DFT results

Q: What does optB88-vdW//rev-vdW-DF2 give for Ir(EtCp)(chd) adsorbed on Ir(111) precovered with 3.7 NH per nm² (1.61 nm² cell, chd: 1,3-cyclohexadiene) (remark: the same calculation in rev-vdW-DF2 missed its lab check on clean surfaces; the layer has a lower arrangement that the search missed; the search may have missed a lower arrangement of the layer)?
A: The adsorption energy ΔE_ads (exothermic negative) is -1.14 eV.

Q: What does HSE06-D3//r2SCAN+rVV10 give for CF on partially silylated alpha-cristobalite SiO₂(101) with 2.4 OSiMe3 and 2.4 OH per nm² (coverage 0.61 per nm², intact) (remark: not checked against measurements; distant slab atoms move, so it may depend on the cell's size; one of several forms of this termination; at best metastable, as a reacted form is lower in r2SCAN+rVV10)?
A: The adsorbate binding energy Eb (more negative = stronger binding) is -0.32 eV.